Simulation summary

Calculations on a Zn atom (neighbours O at 1.85, 1.92, 2.11 and 2.16 Å; nearest metal Ga at 2.82 Å; 2.77 Å from the defect) at an O vacancy (charge +1; the missing O was bonded to 1 Ga and 3 Zn; nearest metals Ga at 1.6 Å, Zn at 2.0 Å, Zn at 2.7 Å, Zn at 2.8 Å and Ga at 3.6 Å) in InGaZnO4 in the amorphous state with HSE06 on r2SCAN geometries (remark: not checked against measurements; a learned potential made the glass; the isotropic part lacks core polarization; this form is never the stable one in HSE06) yield an isotropic HFCC of ⁶⁷Zn of -3.9 MHz, a ⁶⁷Zn hyperfine coupling A_xx (smallest-magnitude principal value) of -3.0 MHz, an intermediate-magnitude principal value of the ⁶⁷Zn hyperfine tensor of -4.1 MHz and a largest-magnitude principal component of the zinc-67 hyperfine interaction of -4.6 MHz.
Calculations on a Zn atom (neighbours O at 1.92, 1.97, 2.05 and 2.08 Å; nearest metal Zn at 2.87 Å; 4.37 Å from the defect) at an O vacancy (charge +1; the missing O was bonded to 4 Zn; nearest metals Zn at 2.0 Å, Zn at 2.0 Å, Zn at 2.1 Å, Zn at 2.2 Å and Zn at 2.8 Å) in amorphous Ga-Zn mixed oxide with a molar Ga-to-Zn ratio of 1:5 with LAK on r2SCAN geometries (remark: not checked against measurements; a learned potential made the glass; it may ionize in a larger cell; the isotropic part lacks core polarization; this form is never the stable one in HSE06) yield an isotropic HFCC of ⁶⁷Zn of 24.2 MHz, a ⁶⁷Zn hyperfine coupling A_xx (smallest-magnitude principal value) of 23.7 MHz, an intermediate-magnitude principal value of the ⁶⁷Zn hyperfine tensor of 23.9 MHz and a largest-magnitude principal component of the zinc-67 hyperfine interaction of 25.1 MHz.